Simulation summary

formula & space group & theory & remark & E_f [eV per atom] \\
\hline
Hf₂WC₃ & #164 & HSE06 & doubtful: it includes the strain energy of another functional's geometry & -0.7 \\
LuIn₂Ga₂N₅ & #44 & r2SCAN & - & -0.6 \\
Mn₄RhAu₃ & #139 & SevenNet-0 (machine-learned potential) & not the ground state & 0.0 \\
Zr₂TiC & #187 & BEEF-vdW & - & -0.4 \\